Computed values

GGA-PBEsol run on MgYAg2Si2 (P-3m1) finished: formation energy = -0.4 eV/atom
r²SCAN run on HgMg3Te4 (Amm2), +2% uniaxial strain along [001] finished: longest distance from Hg to its first shell of neighbours = 2.856 Å, mean transverse strain = -0.781 %
r2SCAN+D3(BJ)-ATM run on Pd5SnSe2 (I4/mmm), under biaxial strain of +3% in the (001) plane, other dimensions fixed (remark: doubtful) finished: energy relative to the unstrained cell = 12.10 meV/atom
MACE-MPA-0 (machine-learned potential) run on Cu2GeS2Se (Imm2), (001) biaxial strain, ε = +0.5% finished: energy relative to the unstrained cell = 0.224 meV/atom, mean in-plane stress, positive in tension = 0.363 GPa